| Formula | System | Theory | Remark | log10 of the site-normalized net reaction rate in s⁻¹ at 150 °C, with competing channels neglected | log10 of the site-normalized net reaction rate in s⁻¹ at 250 °C, with competing channels neglected | log10 of the site-normalized net reaction rate in s⁻¹ at 350 °C, with competing channels neglected |
|---|---|---|---|---|---|---|
| bare Ru(0001) surface | reaction RuO4 → RuO3* + O* at a full inhibitor layer of hexafluoroacetylacetone (enol) (bound by Hhfac → C5HO2F6* + ½ H2; 2.5 per nm²), less one molecule per cell,, 1.57 nm² surface unit cell, gas-phase pressure of 10 Pa | transition-state theory on r²SCAN+rVV10 | not checked against measurements; from a constrained structure, not a true saddle; the inhibitors move aside, over an unknown barrier; with estimated vibrations | 4.3 | 4.2 | 4.0 |